2L PtS₂ with antiparallel AbC-AcB stacking order (biaxially strained by -4%, stacking written from the bottom layer up, anion sites capitalized) was studied in r2SCAN+rVV10 (remark: not checked against measurements), where its valence-band maximum (VBM) energy referenced to the upper vacuum level, at a fraction 0.29 of the path from Γ to K equals -6.161 eV, its VBM weight on layer 1 from the bottom equals 55 %, its VBM weight on layer 2 from the bottom equals 45 %, its conduction band edge at a fraction 0.71 of the path from Γ to K with respect to the vacuum level above the slab equals -4.746 eV, its share of the CBM partial charge density in layer 1 from the bottom equals 27 % and its share of the CBM partial charge density in layer 2 from the bottom equals 73 %.
an antiparallel bilayer of WSi2N4 on MoSi2N4 in AbBcBbA CbBaBbC stacking (sites lettered from the bottom, anions in capitals, strained to a common lattice) was studied in r2SCAN+rVV10 (remark: not checked against measurements), where its Ev(Γ) vs. top-surface vacuum level equals -5.228 eV, its VBM weight on layer 1 from the bottom equals 3 %, its VBM weight on layer 2 from the bottom equals 97 %, its energy of the conduction band bottom at K with the top-side vacuum level set to zero equals -3.569 eV, its share of the CBM partial charge density in layer 1 from the bottom equals 100 % and its share of the CBM partial charge density in layer 2 from the bottom equals 0.00 %.
monolayer SnSe₂ on monolayer GaSe (parallel, AbbA CaB stacking) (stacking listed bottom to top, anions in uppercase, layers strained to a common in-plane lattice constant) was studied in optB86b-vdW (remark: not checked against measurements), where its energy of the valence band top measured from the vacuum level above equals -5.822 eV and its conduction band edge with respect to the vacuum level above the slab equals -5.398 eV.
a 5-layer stack of H-MoTe2 in AbA CaC AbA CaC AbA stacking (bottom-up stacking notation, uppercase anions) was studied in optB86b-vdW (remark: not checked against measurements), where its energy of the valence band top measured from the vacuum level above equals -4.988 eV and its conduction band edge with respect to the vacuum level above the slab equals -4.143 eV.
Within rev-vdW-DF2, a 5-layer MoS₂ van der Waals homostructure with an AbA/BcB/CaC/AbA/BcB stacking pattern (bottom-up stacking notation, uppercase anions) (remark: not checked against measurements) is found to have an energy of the valence band top measured from the vacuum level above of -5.623 eV and a conduction band edge with respect to the vacuum level above the slab of -4.727 eV.
Within rev-vdW-DF2, a 5-layer stack of WSe2 in AbA BaB AbA BaB AbA stacking (sites lettered from the bottom, anions in capitals) (remark: not checked against measurements) is found to have an energy of the valence band top measured from the vacuum level above of -5.094 eV and a conduction band edge with respect to the vacuum level above the slab of -4.066 eV.
the MoSSe/MoSSe bilayer (AbA BcB, bottom layer S-Mo-Se, top layer Se-Mo-S, both read upward) (bottom-up stacking notation, uppercase anions) was studied in DFT-LDA (remark: not checked against measurements), where its energy of the valence band top measured from the vacuum level above equals -6.082 eV and its conduction band edge with respect to the vacuum level above the slab equals -4.806 eV.
a parallel bilayer of boron phosphide on WS2 in AbA Bc stacking (sites lettered from the bottom, anions in capitals, strained to a common lattice) was studied in optB86b-vdW (remark: not checked against measurements), where its energy of the valence band top measured from the vacuum level above equals -5.284 eV and its conduction band edge with respect to the vacuum level above the slab equals -4.421 eV.